DFT results

compound & symmetry & case & theory & remark & result \\
\hline
K3NaMn2Cl9 & P-3m1 & - & r2SCAN+U+rVV10 & - & formation enthalpy -1.8 eV/atom \\
La$_{4}$CoMn$_{3}$O$_{12}$ & P$\bar{1}$, triclinic & - & r2SCAN+U & - & EFG tensor eigenvalue V$_{zz}$ for Co 10.5 ×10²¹ V/m²; (V$_{xx}$ − V$_{yy}$)/V$_{zz}$ at the Co site 0.10; abs(C$_{Q}$) for Co 107 MHz; highest Co NQR frequency 22.8 MHz \\
K3Sb & P63/mmc & - & r2SCAN+rVV10 & - & conduction-band effective mass parallel to the ab plane 0.20 mₑ; electron effective mass m$_{e}$* along the c direction 0.15 mₑ \\
Na3PaO4 & Fmmm & - & r2SCAN shifted to the HSE06 gap with spin–orbit coupling & - & n (E ∥ a, λ = 589 nm) 1.75; n (E ∥ b, λ = 589 nm) 1.86; RI at 589 nm (along c) 1.79 \\
Ce$_{2}$N$_{2}$Se & P$\bar{3}$m1, trigonal & - & DFT-r2SCAN & - & bulk modulus K 113 GPa \\
Co$_{3}$AsO$_{8}$ & C2/m, monoclinic & - & DFT-HSE06 & - & theoretical smallest valence-to-conduction band separation at the same k-point 2.62 eV \\
MgNiCo$_{3}$O$_{8}$ & R$\bar{3}$m, rhombohedral & - & r2SCAN+U & - & abs(C$_{Q}$) for Ni 2.41 MHz; highest Ni NQR frequency 1.20 MHz; EFG tensor eigenvalue V$_{zz}$ for Co -14.8 ×10²¹ V/m²; (V$_{xx}$ − V$_{yy}$)/V$_{zz}$ at the Co site 0.48; abs(C$_{Q}$) for Co 150 MHz; highest Co NQR frequency 31.5 MHz \\
ZrPd$_{3}$Au$_{2}$ & Cmmm, orthorhombic & - & DFT-r2SCAN & - & L* 78; a* value 0.00; CIELAB b* -1; chroma C* 1 \\
Tl$_{4}$InSbCl$_{12}$ & P4/mmm, tetragonal & - & r2SCAN+rVV10 & - & effective hole mass parallel to the ab plane 1.5 mₑ; m$_{h}$* (∥ c) 5.6 mₑ \\
C$_{9}$H$_{7}$FO$_{4}$ & P$\bar{1}$, triclinic & - & r2SCAN+rVV10 & - & formation enthalpy -0.5 eV/atom \\
Rb2U3TcO12 & R-3m & - & DFT-r2SCAN & - & EFG tensor eigenvalue V$_{zz}$ for Rb 0.164 ×10²¹ V/m²; (V$_{xx}$ − V$_{yy}$)/V$_{zz}$ at the Rb site 0.00; abs(C$_{Q}$) for Rb 0.529 MHz; highest Rb NQR frequency 0.264 MHz; EFG tensor eigenvalue V$_{zz}$ for Tc 0.88 ×10²¹ V/m²; (V$_{xx}$ − V$_{yy}$)/V$_{zz}$ at the Tc site 0.00 \\
ScMnFeC$_{2}$ & I$\bar{4}$m2, tetragonal & - & DFT-r2SCAN & - & L* 76; a* value 0.00; CIELAB b* 2; chroma C* 2 \\
Ca$_{3}$Pd$_{7}$P$_{2}$ & Cmmm, orthorhombic & - & DFT-r2SCAN & - & average Bader charge of Ca 1.41 e; average Bader charge of Pd -0.53 e; average Bader charge of P -0.27 e \\
La$_{2}$ZrRh$_{4}$As$_{3}$ & P$\bar{4}$m2, tetragonal & - & DFT-r2SCAN & - & absorptive part of the interband relative permittivity at 0.5 eV 40; absorptive part of the interband relative permittivity at 0.75 eV 27; absorptive part of the interband relative permittivity at 1 eV 21; absorptive part of the interband relative permittivity at 1.25 eV 20; absorptive part of the interband relative permittivity at 1.5 eV 18; absorptive part of the interband relative permittivity at 2 eV 18 \\
NpCl$_{3}$ & P6$_{3}$/m, hexagonal & - & r2SCAN+U & - & magnetisation μ$_{0M}$ 0.45 T \\
Ba$_{2}$CrTiO$_{6}$ & I4/mmm, tetragonal & - & r2SCAN+U & - & formation enthalpy -3.0 eV/atom \\
Ta$_{5}$Sb & Cmmm, orthorhombic & - & DFT-r2SCAN & elastically unstable & second-order elastic constant C$_{44}$ 121 GPa; second-order elastic constant C$_{55}$ 107 GPa; second-order elastic constant C$_{66}$ -8.0 GPa \\
Ag2PtO4 & C2/m & - & DFT-r2SCAN & - & magnetisation μ$_{0M}$ 0.26 T; spin polarisation at the Fermi level -82 % \\
CrSbSe$_{3}$ & Pnma, orthorhombic & - & r2SCAN+rVV10 & - & effective DOS N$_{v}$ (T = 300 K) 8.9e+18 cm⁻³; energy separation to the next valence band of the same spin 0.04 eV; energy separation between the spin-up and spin-down valence-band maxima 0.30 eV \\
SrB$_{12}$H$_{12}$ & P31c, trigonal & - & r2SCAN shifted to the HSE06 gap & - & n(0) 1.80; optical dielectric constant 3.24; n at 589 nm 1.83; long-wavelength Δn 0.002; 589 nm birefringence 0.002; Abbe number 40 \\
KMgInAs$_{2}$ & C2/m, monoclinic & - & r2SCAN+rVV10 shifted to the HSE06 gap & - & 589 nm refractive index for polarization 18° off the c-axis 2.95; n (E ∥ b, λ = 589 nm) 3.18; refractive index at 589 nm for light polarized at 27° to a 3.35 \\
monoclinic double perovskite La$_{2}$MgHfO$_{6}$ & - & - & DFT-r2SCAN & - & modulus of rigidity (G) 80.4 GPa; modulus of elasticity 205 GPa; Poisson ratio (ν) 0.27; crystal density 7.28 g/cm3; bulk modulus of elasticity 150 GPa; universal elastic anisotropy index 0.12 \\
AcRh$_{2}$Si & Cmcm, orthorhombic & - & DFT-r2SCAN & - & real relative permittivity (n² − k²) at 633 nm 2.4; ε″(633 nm) 20 \\
Zr$_{2}$Pt$_{9}$Al & P4/mmm, tetragonal & - & DFT-r2SCAN & - & absorptive part of the interband relative permittivity at 0.5 eV 20; absorptive part of the interband relative permittivity at 0.75 eV 27; absorptive part of the interband relative permittivity at 1 eV 25; absorptive part of the interband relative permittivity at 1.25 eV 23; absorptive part of the interband relative permittivity at 1.5 eV 30; absorptive part of the interband relative permittivity at 2 eV 34 \\
Ba2Ni2Ga & C2/c & - & DFT-r2SCAN & - & 450 nm reflectance 52 %; 550 nm reflectance 52 %; 633 nm reflectance 54 %; 650 nm reflectance 54 % \\
BaAg$_{2}$Si$_{2}$ & P4/nmm, tetragonal & - & DFT-r2SCAN & - & occupation n_5p per Ba atom 6.0; Ba 5p-band center vs. E$_{F}$ (occupied states) -13.17 eV; occupation n_4d per Ag atom 9.7; Ag 4d-band center vs. E$_{F}$ (occupied states) -5.24 eV; occupation n_3p per Si atom 3.3; Si 3p-band center vs. E$_{F}$ (occupied states) -2.44 eV \\
KSiBO4 & P31c & - & r2SCAN shifted to the HSE06 gap & - & n(0) 1.58; optical dielectric constant 2.49; n at 589 nm 1.59; long-wavelength Δn 0.003; 589 nm birefringence 0.002; Abbe number 93 \\
Fr$_{3}$Ru$_{2}$O$_{8}$ & R$\bar{3}$m, rhombohedral & Mössbauer signal from 99Ru nuclei & DFT-r2SCAN & - & Ru Mössbauer shift δ (w.r.t. Ru metal) 0.60 mm/s; nuclear quadrupole coupling constant of ruthenium 0.49 mm/s; EFG tensor eigenvalue V$_{zz}$ for Ru 6.38 ×10²¹ V/m²; (V$_{xx}$ − V$_{yy}$)/V$_{zz}$ at the Ru site 0.00 \\
ZrCoAl & P$\bar{6}$2m, hexagonal & - & DFT-r2SCAN & - & net magnetization 0.1 Bohr magnetons per atom \\
C4H8MgN2O8S & P-1 & - & r2SCAN+rVV10 & - & ⟨V$_{Bader}$⟩(N) 15.9 Å^3; ⟨V$_{Bader}$⟩(H) 1.8 Å^3; ⟨V$_{Bader}$⟩(Mg) 4.6 Å^3; ⟨V$_{Bader}$⟩(C) 6.5 Å^3; ⟨V$_{Bader}$⟩(O) 17.2 Å^3; ⟨V$_{Bader}$⟩(S) 19.7 Å^3 \\
Pb$_{2}$IrF$_{8}$ & C2/m, monoclinic & - & DFT-r2SCAN & - & on-site magnetic moment m_Ir 0.50 Bohr magnetons \\
NaTl$_{2}$InF$_{6}$ & Fm$\bar{3}$m, cubic & - & DFT-r2SCAN & - & V/N 16 Å³ per atom \\